At the DFT (PBEsol) level, high-pressure clinoenstatite (magnesium metasilicate) (-1.5% biaxial strain in the (001) plane) shows a lowest ω_opt(Γ) (< 0 if imaginary) of 160.3 1/cm.